{"formula": "Be2ZnCu3", "sg": "P-3m1", "xc": "WC", "mean density of states in a window of roughly ±0.4 eV centred on EF [states/eV per atom]": 0.224}
{"formula": "monteponite (CdO)", "xc": "GGA-PBEsol", "remark": "doubtful", "mean density of states in a window of roughly ±0.4 eV centred on EF [states/eV per atom]": 0.048}